DFT results

r2SCAN+rVV10 predicts that Li3TeSe3Cl in R3m has a calculated direct band gap of 2.12 eV and a calculated band gap including spin-orbit coupling of 1.92 eV.